Computed values

r2SCAN meta-GGA gives the (110) Pd<sub>3</sub>Co surface (space group P4/mmm, tetragonal) (7.6 Å slab) a surface formation energy of 1.73 J/m^2. SevenNet-l3i5 (machine-learned potential) predicts that the (001) B19 RhMo surface (14.3 Å slab) has a surface formation energy of 1.91 J/m^2. r2SCAN meta-GGA predicts that Cd<sub>4</sub>Pt<sub>2</sub>Y<sub>3</sub> (space group C2/m, monoclinic) has a density of 8.868 g/cm³, an average nearest-neighbour interatomic distance of 2.851 angstrom, a unit cell dimension a of 13.57 angstrom, a lattice parameter b of 4.013 angstrom, a cell parameter along the c axis of 9.297 angstrom and a β angle of the conventional unit cell of 125.1 degrees. HSE06 hybrid DFT predicts that the (11-20) Mn<sub>2</sub>AsSb surface (space group P-6m2, hexagonal) (5.6 Å slab) has a magnetic moment per atom of 2.00 μB/atom. vdW-DF2 predicts that a neutral Zr-on-Nb antisite in Zr3NbC2N2 (space group R-3m) (32-atom cell) has a density of electronic states g(E) within roughly 0.4 eV on either side of the Fermi level of 0.319 states/eV per atom. r2SCAN meta-GGA predicts that S substituting for F (next to 1 V) in Cs2VF4 (space group I4/mmm) (1 in 20) (remark: not the ground state) has a unit cell dimension a of 4.260 angstrom, a cell parameter along the c axis of 15.26 angstrom and a relative change in volume per atom of 3.471 %. r2SCAN+D3(BJ) predicts that a sheet of InSeF (space group C2/m) (2 layers) has an ionization potential of 6.31 eV. DFT-LDA predicts that CsClF<sub>6</sub> (space group R-3, rhombohedral) has a m<sub>h</sub>* (harmonic average over directions) of 2.886 m_0. r2SCAN meta-GGA predicts that Ga replacing Pb (Ga<sub>Pb</sub>) (next to 3 S and 3 Se) in Pb<sub>4</sub>S<sub>2</sub>SeTe (space group R-3m, rhombohedral) (1 out of 16) has a substitution energy of 1.24 eV. DFT (PBEsol) predicts that a neutral vacancy on the Ca sublattice (V<sub>Ca</sub>) in Zn<sub>2</sub>Ag<sub>2</sub>Ca (space group I4/mmm, tetragonal) (pure-element reservoirs, 25-atom supercell) has a formation energy of 2.88 eV. r2SCAN meta-GGA predicts that a neutral Ta vacancy (site 3 of 3) in Ta5Cr (space group Cmmm) (24-atom cell, Ta-rich) has a formation energy of 2.93 eV. BLYP+U gives the (001) surface of Ti2AlO5 (space group Cmcm) (4.8 Å film) a density of electronic states g(E) within roughly 0.2 eV on either side of the Fermi level of 0.573 states/eV per atom. r2SCAN meta-GGA gives the (001) Sn<sub>2</sub>Se<sub>3</sub> surface (space group Pnma, orthorhombic) (7.1 Å slab) a surface formation energy of 0.08 J/m^2. SCAN+rVV10 gives a neutral C interstitial (C<sub>i</sub>) in HfN (space group P6<sub>3</sub>/mmc, hexagonal) (cell size N<sub>atoms</sub> = 36) a density of electronic states g(E) within roughly 0.4 eV on either side of the Fermi level of 0.233 states/eV per atom. r2SCAN meta-GGA gives the (010) Au<sub>3</sub>YCa<sub>2</sub> surface (space group Cmmm, orthorhombic) (22.8 Å slab) a WF of 2.95 eV. WC predicts that SnGaBaH (space group P3m1, trigonal) has a calculated min. direct gap of 0.170 eV.